DFT results

1. Al₃CoTi₄ (010) [Cm], 4.5 Å thick film: r2SCAN surface energy 1.78 J/m²
2. HfTiS3Se [Cm], N substituting for S (site 6 of 6), 1 in 18: MACE-MPA-0+D3(BJ) (machine-learned potential) substitution energy 0.86 eV
3. K2CuIrH6 [P-3m1], (11-20) surface, 11.3 Å film: HSEsol electron affinity 1.57 eV
4. TiRhPdGa [I-4m2], In substituting for Ga, 1 in 8: HSE06 density of states within about 0.4 eV of the Fermi level 0.222 states/eV per atom
5. Al₂MgO₄ [I4₁/amd], Ge incorporated on the Mg sublattice, 1 of 4 replaced: PBEsol substitution energy 5.37 eV
6. Co₃Cr₂Ir₃ [Fmmm]: r2SCAN+rVV10 (remark: doubtful) volume 12.6 Å³ per atom
7. Al₄AuPt [P4/mmm]: r2SCAN lattice constant a 4.197 Å, lattice constant c 6.000 Å
8. CuMg₃RhY₃Zn [P3]: optB88-vdW density of states within about 0.4 eV of the Fermi level 0.788 states/eV per atom
9. K2SiH6 [P-3m1], (11-20) surface, 10.6 Å film: r2SCAN surface energy 0.45 J/m²
10. La₂RhSe (112̄0) [R3̄m], 6.2 Å thick film: PBEsol density of states within about 0.2 eV of the Fermi level 0.846 states/eV per atom
11. AsGaMg [C2]: LDA density of states within about 0.2 eV of the Fermi level 0.028 states/eV per atom
12. Cl₄Cs₂I₂Pd (100) [I4/mmm], 8.0 Å thick film: PBEsol ionization energy 6.28 eV